DFT results

Within LAK on r²SCAN geometries, an In atom (bonded to 5 O; to 6 O without the defect; 2.39 Å from the defect) at an O vacancy (charge 0; the missing O was bonded to 2 In and 2 Zn; nearest metals Zn at 1.5 Å, Zn at 1.9 Å, In at 1.9 Å, In at 2.4 Å and Ga at 3.5 Å) in a-InGaZnO4 (cooling rate 270 K/ps) (remark: such values missed their lab check, which had only other elements; a learned potential made the glass) is found to have a nuclear quadrupole interaction constant C_Q(¹¹⁵In) of 280 MHz.

Within DFT-LDA, layered hexagonal (held flat) ZnO with Be on 25% of the cation sites (stress-free, one quasi-random Zn36Be12O48 cell) (remark: not checked against measurements) is found to have an a-axis lattice constant of 3.181 Å and a lattice constant c of 4.564 Å.

Iron diffusing by the vacancy mechanism in titanium disilicide (TiSi2) (Fddd, No. 70) (Ti-site substitutional–vacancy pair, vacancy also on the Ti site, a shortest and c longest axis) was studied in RPBE on r²SCAN geometries, where its magnetic moment of Fe in the lowest-energy state equals 0.0 μ_B.

a cluster of 2 Ir atoms on a single layer of 1T-PtSe2 (lowest-lying isomer found, unreacted with the support) was studied in HSE06+D3(BJ)//r²SCAN+rVV10 (remark: the same calculation in r2SCAN+rVV10 missed its lab check; rests on an intact structure that is metastable against reacting with the surface; the flat form isn't level), where its energy gain per atom on clustering of isolated adatoms (positive if clustering is favourable) equals 0.84 eV, its detachment energy of one atom to an isolated adatom equals 1.68 eV and its E_bind per atom, free-atom reference (positive = stable) equals 3.39 eV.

The reaction Ti(NMe2)4 → Ti(NMe2)3* + NMe2* (Ti(NMe2)4 = tetrakis(dimethylamido)titanium) on amorphous TiO2 surface bearing 4.1 OH groups per nm² (1.46 nm² periodic slab model) was studied in optB88-vdW//r²SCAN+rVV10 (remark: r2SCAN+rVV10 missed its lab check on barriers; a higher saddle may lie on the way; one patch of a glass that a learned potential made), where its energy barrier with respect to the adsorbed state equals 0.07 eV and its ΔE‡ relative to the separated reactants equals -1.78 eV.

CH3CCH* -> CH3CC* + H* on PtSi(011) with Si termination, in the b < a < c setting was studied in harmonic transition-state theory on rev-vdW-DF2 (remark: this method missed its lab check on barriers), where its lg(k_fwd/s⁻¹) at 200 °C equals -5.1, its lg(k_fwd/s⁻¹) at 300 °C equals -1.7, its lg(k_fwd/s⁻¹) at 400 °C equals 0.8, its log10 of the reverse rate constant in s⁻¹ at 300 °C, per site at unit coverages equals 0.5 and its log10 of the reaction probability per gas-surface collision at 300 °C equals -0.3.

Interstitial O (charge -2; 0.6 Å into the amorphous SiO2 from the interface; nearest its centre are O at 0.0 Å, Si at 1.6 Å and Hf at 2.1 Å) in a stack of (100)-oriented orthorhombic HfO2 on amorphous SiO2 was studied in PBEsol on HSE06 geometries (remark: atoms' shifts narrowly missed their lab check; one small model of the interface), where its defect-induced initial-state O 1s binding-energy shift averaged over 2 atoms 2.9 Å from the defect center equals -0.51 eV, its defect-induced O 1s BE shift in the initial-state approximation (one atom, 3.0 Å from the defect center) equals -0.54 eV, its defect-induced O 1s BE shift in the initial-state approximation (one atom, 3.2 Å from the defect center) equals -0.50 eV, its defect-induced Si 2p BE shift in the initial-state approximation (one atom, 3.2 Å from the defect center) equals -0.62 eV, its defect-induced Hf 4f BE shift in the initial-state approximation (one atom, 3.3 Å from the defect center) equals -0.31 eV and its defect-induced O 1s BE shift in the initial-state approximation (one atom, 3.4 Å from the defect center) equals -0.40 eV.

Within ωB97X-D3(BJ), gaseous MoSCl3⁻ (triplet, anion of: trichlorosulfidomolybdenum) is found to have a zero point energy (ZPE) of 0.135 eV, a lowest harmonic vibrational frequency of 64 cm-1 and a maximum harmonic wavenumber ν̃_max of 560 cm-1.

Within TASK, interstitial O near the interface of amorphous Al2O3 on amorphous InGa3Zn2O8 (1.6 Å into the amorphous InGa3Zn2O8 from interface 2, bonded to 1 O at charge +2, bonded to 2 Ga + 1 Zn at charge -2) (remark: one site in one model; the glass itself may hold the carrier; the same calculation in HSE06 missed its lab check) is found to have a +1/0 trap level above the valence band edge of amorphous InGa3Zn2O8 of 0.54 eV.

Within r²SCAN (VASP), Ca on Au's site at the intrinsic stacking fault on (111) in Au (Fm-3m) is found to have a Q_Bader(Ca), site nearest the fault plane of 1.4 e, a d_min(Ca–Au) at the site closest to the fault plane of 2.957 Å, an off-site shift Δr(Ca) at the site closest to the fault of 0.02 Å, a net atomic charge of Ca from Bader analysis, far from the fault of 1.4 e, a d_min(Ca–Au) far from the fault of 2.953 Å and an off-site shift Δr(Ca) at a site remote from the fault of 0.00 Å.

Within r²SCAN+rVV10, Sn substituting for Ti at the 180° domain wall on (100) in tetragonal PbTiO3 (epitaxially strained to SrTiO3 (a and b fixed), charge state q = 0, defect at fractional coordinates (0.5, 0.5, 0.5) of the non-polar parent cell, one defect per 65 Å² of wall, planar wall motion) (remark: not checked against measurements) is found to have a migration barrier for the domain-wall step through the defect, easier direction of 0.190 eV, a barrier to the wall stepping through the defect in the less favorable direction of 0.191 eV, a ΔE_barrier for the DW to pass the defect, overall, easier direction of 0.432 eV, an Ea for domain-wall motion past the defect (overall, hard direction) of 0.433 eV and an energy barrier for moving the defect-free domain wall over the same wall area of 0.317 eV.

an extra H atom in amorphous Ti37Al27C36 (in one cell, at the highest saddle of the easiest endless path, with nearby atoms Al 1.69, Ti 1.86, Al 2.01 Å away, without zero-point energy) was studied in RPBE on rescaled r²SCAN geometries (remark: not checked against measurements; for H in metallic glasses such barriers are mostly above the measured ones; a learned potential made the glass), where its activation energy of permeability (per atom, from H2 gas) equals 0.53 eV and its diffusivity activation energy (Ea) equals 0.93 eV.